Calculated properties

## clean (0001) face of Al2O3 in the alpha phase, surface Al atom (bonded to 3 O, and to F of the adsorbate; 0.2 Å above the adsorbate-free surface's top heavy atom) beside intact adsorbed CHF3, adsorbed at a surface density of 0.73 × 10¹⁴ per cm²
HSE06 ΔSCF on r2SCAN+rVV10 geometries results
remark: its lab check passed, but had no case like this
core-level Al 2p3/2 binding-energy shift (relative to the substrate's own line): 0.43 eV

## NiAl(110) (clean surface), surface Al atom (bonded to 6 Ni and 2 Al, and to F and C of the adsorbate; 0.5 Å above the adsorbate-free surface's top heavy atom) beside reacted CF (split into C (on Al and Ni) and F (on Al)), adsorbed at a surface density of 1.08 × 10¹⁴ per cm²
PBEsol ΔSCF on r2SCAN+rVV10 geometries results
remark: its lab check passed, but had no case like this; other products may be lower
core-level Al 2p3/2 binding-energy shift (relative to the substrate's own line): 0.37 eV

## AlN(10-10) (clean surface), surface Al atom (bonded to 3 N, and to N of the adsorbate; level with the adsorbate-free surface's top heavy atom; one of 2 alike) beside intact adsorbed SiMe2(NMe2)2, adsorbed at a surface density of 1.08 × 10¹⁴ per cm²
PBEsol ΔSCF on r2SCAN+rVV10 geometries results
remark: its lab check passed, but had no case like this; at best metastable, as a reacted form is lower
core-level Al 2p3/2 binding-energy shift (relative to the substrate's own line): 0.41 eV

## RuAl(110) (clean surface), surface Al atom (bonded to 6 Ru and 4 Al, and to W of the adsorbate; 0.1 Å below the adsorbate-free surface's top heavy atom; one of 2 alike) beside reacted WCl6 (split into Cl4W (on Al and Ru) and 2 × Cl (on Al and Ru)), adsorbed at a surface density of 1.00 × 10¹⁴ per cm²
r2SCAN ΔSCF on r2SCAN+rVV10 geometries results
remark: its lab check passed, but had no case like this; other products may be lower
core-level Al 2p3/2 binding-energy shift (relative to the substrate's own line): 0.37 eV
initial-state part of the Al 2p3/2 shift (relative to the substrate's own line): 0.54 eV
final-state (screening) part of the Al 2p3/2 shift (relative to the substrate's own line): -0.17 eV